With ωB97M-V//r²SCAN+rVV10, we obtain for the ligand transfer F* + Ga(NMe2)3 → NMe2* + GaF(NMe2)2, which hands NMe2 to a top Al atom (originally bonded to 2 O and 2 F) on amorphous Al2O3 surface with an F coverage of 7.2 nm⁻² (1.11 nm² cell) (remark: not checked against measurements; one patch of a glass that a learned potential made; the surface is metastable, as it has a lower form) an adsorption energy E_ads prior to reaction, with negative values for exothermic adsorption of -2.21 eV, an energy of the separated products relative to the separated reactants of 0.22 eV, a ΔE_rxn (separated reactants → adsorbed products, before desorption) of -1.29 eV and a desorption energy of the gaseous reaction product of 1.51 eV. Calculations on Ag on Zn's site next to Na on Zn's site in wurtzite ZnO in P63mc (charge -1, spin 1/2, about Cs symmetry, nucleus: O with 3 Zn at 1.93 to 1.97 Å and 1 Ag at 2.12 Å, 2.12 Å from the atom with the most spin) with HSE06 (remark: sensitive to the k-mesh) yield an isotropic ¹⁷O HFCC of -9.86 MHz, an anisotropic part b of the ¹⁷O hyperfine interaction (A∥ = a_iso + 2b) of -12.3 MHz, an electric quadrupole interaction constant eQV_zz/h of O-17 of -0.89 MHz, a η_EFG of 0.21, an integrated spin magnetization in the atom's Voronoi volume of 0.069 electrons and a s-orbital spin population in the atom's PAW sphere of 0.002 electrons. With optB88-vdW//rev-vdW-DF2, we obtain for the surface reaction HCHO_ads → HCO_ads + H_ads on Mo(110) with 1.7 × 10¹⁴ cm⁻² of preadsorbed C6H6 (1.75 nm² cell) (remark: the same calculation in rev-vdW-DF2 missed its lab check on clean surfaces' barriers; any barrier to entering the layer is left out) an E_a,app (from the gas-phase reactant) of -1.93 eV. With r²SCAN+rVV10//rev-vdW-DF2, we obtain for adsorbed Si2H6 on Si-terminated TaSi2(10-12) carrying 9.2 pre-adsorbed Cl per nm² (1.53 nm² cell) (remark: may include a further rebuilding of the surface; the layer is metastable; a rough estimate, and no saddle) an energy barrier for the molecule to penetrate the adlayer, relative to the gas phase of 1.38 eV. With HSE06, we obtain for Ga on Si's site next to S on O's site in α-quartz SiO2 in P3221 (charge +2, spin 1/2, about C1 symmetry, nucleus: Si with 3 O at 1.58 to 1.60 Å and 1 S at 2.35 Å, 2.35 Å from the atom with the most spin) (remark: the isotropic part lacks core polarization) a ²⁹Si isotropic hf coupling (A_xx + A_yy + A_zz)/3 of 19.9 MHz and an A_dip(²⁹Si) (A∥ = A_iso + 2A_dip) of 0.81 MHz. With rev-vdW-DF2, we obtain for a single Sn adatom on θ-TaN(0001), with a full layer of NH in the places of the next N (remark: the same calculation in r2SCAN+rVV10 missed its lab check on metal adatoms; an idealized termination) an E_b of the adatom relative to the free atom (negative = bound) of -2.625 eV. Calculations on a substitutional I impurity (I_Si) in diamond cubic Si (charge +2, 1 unpaired electron) with HSE06 (remark: from a small supercell, whose images affect the defect strongly) yield an I–Si interatomic distance (3 closest Si neighbours) of 2.77 Å, a force constant k of the I–Si stretch (3 nearest Si atoms) of 0.6 eV/Å², a d(I–Si) for the 4th nearest Si atom of 2.78 Å and a spring constant along the line from iodine to the 4th closest silicon atom of 1.6 eV/Å². With PW6B95-D3(BJ)//ωB97X-D3(BJ), we obtain for the reactant complex of the gas-phase ligand exchange Ti(CH3)2I2 + Al(CH3)3 → Ti(CH3)3I + Al(CH3)2I (singlet) (remark: not checked against measurements) an enthalpy at 298 K with respect to the infinitely separated reactants of -31.1 kJ mol⁻¹.